{"compound": "bixbyite In2O3", "space_group": "Ia-3", "system": "O-Sn pair (O_i–Sn_In), q = +1, point group C1", "method": "PBEsol at r2SCAN's lattice", "bond length r(O–O) in the defect center [angstrom]": 1.473}
{"compound": "pristine Si0.5Ge0.5(100) with buckled dimers in a p(2×2) arrangement", "system": "O atom (bonded to O, and to Ge of the surface) of intact adsorbed O2, adsorbed at a surface density of 0.82 × 10¹⁴ per cm²", "method": "r2SCAN+rVV10", "remark": "one random arrangement of the alloy; at best metastable, as a reacted form is lower", "d_O-O [angstrom]": 1.49, "bond length between adsorbate O and surface Ge [angstrom]": 1.88, "vertical position with respect to the top non-H surface atom prior to adsorption [angstrom]": 1.2}
{"compound": "HfZrO4", "space_group": "Pc", "system": "O-O pair (O_i–O_i), C1-symmetry defect of charge +2 at a 3-fold coordinated oxygen site, polar orthorhombic structure with alternating (001) layers of hafnium and zirconium", "method": "DFT (r2SCAN)", "remark": "the structure may be metastable in r2SCAN", "bond length O-O (the 3rd shortest at the defect, 96-site cell, one k-point) [Å]": 1.476, "2nd shortest defect O–O bond, 96-site supercell, one-k-point sampling [angstrom]": 1.464, "length of the defect's shortest oxygen–oxygen bond in a supercell of 96 sites with one k-point [angstrom]": 1.458, "net spin magnetic moment [Bohr magnetons]": 0}
{"compound": "bare m-HfO2(001) surface", "system": "O atom (bonded to O, and to O of the surface) of intact adsorbed O3, adsorbed at a surface density of 0.95 × 10¹⁴ per cm²", "method": "r2SCAN+rVV10", "remark": "the surface is metastable, as it has a lower form; at best metastable, as a reacted form is lower; a bond of the surface opens", "d_O-O [angstrom]": 1.32, "oxygen–oxygen bond length to the surface [angstrom]": 1.47, "vertical position with respect to the top non-H surface atom prior to adsorption [angstrom]": 1.1}
{"compound": "α-cristobalite SiO2(101) with 4.9 single silanols per nm²", "system": "O atom (in C2H6GaO3; bonded to O and Ga; accepting an H bond from O) of the adsorbed product of the step O-GaMe2* + O3 → O-GaMe(OOOMe)* (earlier: GaMe3 binds at O-H and loses Me as CH4), coverage 0.61 per nm²", "method": "r2SCAN+rVV10", "remark": "the product may have lower forms", "d_O-O [angstrom]": 1.44, "O-Ga bond distance [angstrom]": 1.85, "H···acceptor distance of the hydrogen bond accepted from O [angstrom]": 1.64, "vertical position with respect to the top non-H surface atom prior to adsorption [angstrom]": 1.2}
{"compound": "cubic Y2O3", "system": "O-Ge pair (O_i–Ge_Y), q = +1, point group C1", "method": "HSE06 at r2SCAN's lattice", "bond length r(O–O) in the defect center [angstrom]": 1.439}
{"compound": "monoclinic Ga2O3", "system": "O-Ge pair (O_i–Ge_Ga), q = +1, 6-coordinate Ga and 3-coordinate O sites, point group C1", "method": "DFT (r2SCAN)", "bond length r(O–O) in the defect center [angstrom]": 1.427, "net spin magnetic moment [Bohr magnetons]": 0}
{"compound": "alpha-Al2O3", "system": "O-Y pair (O_i–Y_Al), q = +1, point group C1", "method": "HSE06 at r2SCAN's lattice", "bond length r(O–O) in the defect center [angstrom]": 1.312}
{"compound": "TiO2(001) (anatase, hydroxylated, terminal OH at 4.7 nm⁻²)", "system": "O atom (in C6H18N3O3Ti; bonded to O and C, and to Ti of the surface) of the adsorbed product of the step O-Ti(NMe2)3* + O3 → O-Ti(NMe2)2(NMeCH2-OOOH)* (earlier: Ti(NMe2)4 binds at O-H and loses NMe2 as HNMe2), adsorbed at a surface density of 0.78 × 10¹⁴ per cm²", "method": "r2SCAN+rVV10", "remark": "the real surface's full reconstruction is left out; the product may have lower forms", "d_O-O [angstrom]": 1.45, "O-C bond distance [angstrom]": 1.51, "bond length between adsorbate O and surface Ti [angstrom]": 2.34, "vertical position with respect to the top non-H surface atom prior to adsorption [angstrom]": 0.7}